formula; space group; case; experiment; theory; lattice thermal conductivity κl parallel to c at T = 300 K from Boltzmann transport calculations with the PBEsol functional [W/m·K]
tetragonal Ag2 Ge1 Mg1 Te4; I-4; temperature: 300; -; PBEsol; 1.07
rhombohedral lutetium silver magnesium telluride (LuAgMgTe3); R3m; temperature: 300; -; PBEsol; 0.85
delafossite copper aluminum dioxide; R-3m; temperature: 300, grain: 20; thermal conductivity 3.5 W/(m K) (delafossite, 298 K); PBEsol; 69.85